First-principles data

Task: estimate the HSE12s result for the (010) face of La3PSe2 (space group C2/m) (thickness t = 19.1 Å).
Answer: work function 2.48 eV

Q: What does PBEsol give for a (010)-oriented film of AgInTiS3 (with a thickness of about 8 Å, orientation given in the ordered crystal's own axes)?
A: The work function is 4.46 eV.

Q: What does PBEsol give for the (10-10) face of Hf3Pt2NiAl3 (space group P-62m) (thickness t = 12.2 Å)?
A: The work function is 4.14 eV.

Task: estimate the PBEsol result for the (110) surface of Mn2Fe3Pt2Ni3 (space group P4mm) (5.5 Å film) (remark: not the ground state).
Answer: work function 4.82 eV

Task: estimate the vdW-DF3-opt2 result for the (11-20) face of Hf2AlC MAX phase (thickness t = 8.1 Å).
Answer: work function 3.56 eV

Q: What does WC give for Sc substituting for W in a sheet of WMo2S6 (1 in 4)?
A: The work function is 5.82 eV.

Q: What does HSE03+SOC give for the (001) face of BaCa2Sn (space group Cmcm) (thickness t = 13.5 Å)?
A: The work function is 2.43 eV.

Q: What does LDA give for the (100) face of Sc2Co2Si (space group Immm) (thickness t = 5.6 Å)?
A: The work function is 3.85 eV.